isolated neutral B–F diatomic system, lowest state found, V(r)/(Z_1Z_2e²/4πε_0r) | scalar-relativistic r²SCAN (remark: not checked against measurements) | screening function χ at an internuclear separation of 0.6 Å 0.0642 | screening function χ at an internuclear separation of 0.7 Å 0.0339 | screening function χ at an internuclear separation of 0.8 Å 0.0138 | screening function χ at an internuclear separation of 0.9 Å 0.00106 | screening function χ at an internuclear separation of 1 Å -0.00688 | screening function χ at an internuclear separation of 1.1 Å -0.0116
isolated neutral S–Tc diatomic system, lowest state found, V(r)/(Z_1Z_2e²/4πε_0r) | scalar-relativistic r²SCAN (remark: not checked against measurements) | screening function χ at an internuclear separation of 0.6 Å 0.0441 | screening function χ at an internuclear separation of 0.7 Å 0.0314 | screening function χ at an internuclear separation of 0.8 Å 0.0224
isolated neutral Li–Mo diatomic system, lowest state found, V(r)/(Z_1Z_2e²/4πε_0r) | scalar-relativistic r²SCAN (remark: not checked against measurements) | screening function χ at an internuclear separation of 0.1 Å 0.476 | screening function χ at an internuclear separation of 0.125 Å 0.411 | screening function χ at an internuclear separation of 0.15 Å 0.357 | screening function χ at an internuclear separation of 0.2 Å 0.277 | screening function χ at an internuclear separation of 0.25 Å 0.225 | screening function χ at an internuclear separation of 0.3 Å 0.186
isolated neutral Zn–Ge diatomic system, lowest state found, V(r)/(Z_1Z_2e²/4πε_0r) | scalar-relativistic r²SCAN (remark: not checked against measurements) | screening function χ at an internuclear separation of 0.6 Å 0.0362 | screening function χ at an internuclear separation of 0.7 Å 0.0245 | screening function χ at an internuclear separation of 0.8 Å 0.0168 | screening function χ at an internuclear separation of 0.9 Å 0.0111 | screening function χ at an internuclear separation of 1 Å 0.00733 | screening function χ at an internuclear separation of 1.1 Å 0.00494
an isolated pair of neutral Ca and Cr atoms, lowest electronic state found, the interaction energy over the bare nuclei's repulsion | scalar-relativistic r²SCAN (remark: not checked against measurements) | screening function χ at an internuclear separation of 1.8 Å 0.000712 | screening function χ at an internuclear separation of 2 Å 0.000441 | screening function χ at an internuclear separation of 2.2 Å 0.000262 | screening function χ at an internuclear separation of 2.4 Å 4.09e-05 | screening function χ at an internuclear separation of 2.6 Å -0.000118
an isolated pair of neutral Zr and Pb atoms, lowest electronic state found, the interaction energy over the bare nuclei's repulsion | scalar-relativistic r²SCAN (remark: not checked against measurements; r2SCAN's free Zr atom has a configuration that isn't the lowest in CCSD(T); lacks spin-orbit coupling, which matters here) | screening function χ at an internuclear separation of 1.1 Å 0.00441 | screening function χ at an internuclear separation of 1.2 Å 0.00321 | screening function χ at an internuclear separation of 1.3 Å 0.00236 | screening function χ at an internuclear separation of 1.4 Å 0.00173 | screening function χ at an internuclear separation of 1.5 Å 0.00125 | screening function χ at an internuclear separation of 1.6 Å 0.000892
isolated neutral Be–Sb diatomic system, lowest state found, V(r)/(Z_1Z_2e²/4πε_0r) | scalar-relativistic r²SCAN (remark: not checked against measurements) | screening function χ at an internuclear separation of 0.125 Å 0.397 | screening function χ at an internuclear separation of 0.15 Å 0.347 | screening function χ at an internuclear separation of 0.2 Å 0.274 | screening function χ at an internuclear separation of 0.25 Å 0.217 | screening function χ at an internuclear separation of 0.3 Å 0.172 | screening function χ at an internuclear separation of 0.35 Å 0.138
isolated neutral Rb–Ru diatomic system, lowest state found, V(r)/(Z_1Z_2e²/4πε_0r) | scalar-relativistic r²SCAN (remark: not checked against measurements) | screening function χ at an internuclear separation of 0.7 Å 0.0238 | screening function χ at an internuclear separation of 0.8 Å 0.0169 | screening function χ at an internuclear separation of 0.9 Å 0.0118 | screening function χ at an internuclear separation of 1 Å 0.00813 | screening function χ at an internuclear separation of 1.1 Å 0.00562 | screening function χ at an internuclear separation of 1.2 Å 0.00389
isolated neutral Cr–Sb diatomic system, lowest state found, V(r)/(Z_1Z_2e²/4πε_0r) | scalar-relativistic r²SCAN (remark: not checked against measurements) | screening function χ at an internuclear separation of 2.2 Å -0.000127 | screening function χ at an internuclear separation of 2.4 Å -0.000217
isolated neutral N–Cs diatomic system, lowest state found, V(r)/(Z_1Z_2e²/4πε_0r) | scalar-relativistic r²SCAN (remark: not checked against measurements) | screening function χ at an internuclear separation of 1.8 Å 0.000211 | screening function χ at an internuclear separation of 2 Å -0.000104 | screening function χ at an internuclear separation of 2.2 Å -0.000411
an isolated pair of neutral Sc and Br atoms, lowest electronic state found, the interaction energy over the bare nuclei's repulsion | scalar-relativistic r²SCAN (remark: not checked against measurements) | screening function χ at an internuclear separation of 1.2 Å 0.00614 | screening function χ at an internuclear separation of 1.3 Å 0.00449 | screening function χ at an internuclear separation of 1.4 Å 0.00310 | screening function χ at an internuclear separation of 1.5 Å 0.00203 | screening function χ at an internuclear separation of 1.6 Å 0.00122 | screening function χ at an internuclear separation of 1.8 Å 0.000127
isolated neutral In–Bi diatomic system, lowest state found, V(r)/(Z_1Z_2e²/4πε_0r) | scalar-relativistic r²SCAN (remark: not checked against measurements) | screening function χ at an internuclear separation of 0.4 Å 0.0604 | screening function χ at an internuclear separation of 0.45 Å 0.0477 | screening function χ at an internuclear separation of 0.5 Å 0.0386 | screening function χ at an internuclear separation of 0.6 Å 0.0262 | screening function χ at an internuclear separation of 0.7 Å 0.0178 | screening function χ at an internuclear separation of 0.8 Å 0.0122
isolated neutral Ta–Bi diatomic system, lowest state found, V(r)/(Z_1Z_2e²/4πε_0r) | scalar-relativistic r²SCAN (remark: not checked against measurements; lacks spin-orbit coupling, which matters here) | screening function χ at an internuclear separation of 1.2 Å 0.00207 | screening function χ at an internuclear separation of 1.3 Å 0.00149 | screening function χ at an internuclear separation of 1.4 Å 0.00106 | screening function χ at an internuclear separation of 1.5 Å 0.000756 | screening function χ at an internuclear separation of 1.6 Å 0.000530 | screening function χ at an internuclear separation of 1.8 Å 0.000236
isolated neutral O–Rh diatomic system, lowest state found, V(r)/(Z_1Z_2e²/4πε_0r) | scalar-relativistic r²SCAN (remark: not checked against measurements) | screening function χ at an internuclear separation of 0.45 Å 0.0849 | screening function χ at an internuclear separation of 0.5 Å 0.0697 | screening function χ at an internuclear separation of 0.6 Å 0.0452 | screening function χ at an internuclear separation of 0.7 Å 0.0285 | screening function χ at an internuclear separation of 0.8 Å 0.0180 | screening function χ at an internuclear separation of 0.9 Å 0.0114
isolated neutral Ti–Te diatomic system, lowest state found, V(r)/(Z_1Z_2e²/4πε_0r) | scalar-relativistic r²SCAN (remark: not checked against measurements; r2SCAN's free Ti atom has a configuration that isn't the lowest in CCSD(T)) | screening function χ at an internuclear separation of 1 Å 0.0105 | screening function χ at an internuclear separation of 1.1 Å 0.00780 | screening function χ at an internuclear separation of 1.2 Å 0.00560 | screening function χ at an internuclear separation of 1.3 Å 0.00403 | screening function χ at an internuclear separation of 1.4 Å 0.00288 | screening function χ at an internuclear separation of 1.5 Å 0.00203
isolated neutral Cr–Tl diatomic system, lowest state found, V(r)/(Z_1Z_2e²/4πε_0r) | scalar-relativistic r²SCAN (remark: not checked against measurements; lacks spin-orbit coupling, which matters here) | screening function χ at an internuclear separation of 1.6 Å 0.000945 | screening function χ at an internuclear separation of 1.8 Å 0.000446 | screening function χ at an internuclear separation of 2 Å 0.000183 | screening function χ at an internuclear separation of 2.2 Å 4.77e-05 | screening function χ at an internuclear separation of 2.4 Å -3.01e-05 | screening function χ at an internuclear separation of 2.6 Å -7.55e-05